VGaF₆ (No. 148) by HSE12s (remark: without LO-TO splitting) -> highest phonon wavenumber at q = 0 (without LO–TO splitting) 690 1/cm
Y₂AgSi (No. 38) by GGA-PBEsol -> ΔEf -0.58 eV atom⁻¹
LaRu₂P₂ (No. 69) by r²SCAN -> volume per atom 17.8 Å³ per atom
NbNiCo₄ (No. 216) by PET-OMat-S (machine-learned potential) -> volume per atom 12.0 Å³ per atom